According to HSE06 hybrid DFT, Zn on Si's site next to interstitial Co in diamond cubic Si (Fd-3m) (charge -1, spin 1, about C3v symmetry, nucleus: Co with 1 Zn at 2.40 Å and 9 Si at 2.48 to 2.78 Å, part of the defect and with the most spin) (remark: transition-metal guests' couplings missed their lab check; the orbital term is left out, and may be large) has a ⁵⁹Co principal hyperfine coupling constant (smallest in magnitude) of -105 MHz, an intermediate-magnitude principal value of the ⁵⁹Co hyperfine tensor of -141 MHz, a ⁵⁹Co A-tensor principal component (largest in magnitude) of -141 MHz and a cobalt-59 Fermi contact coupling due to core polarisation of -227 MHz.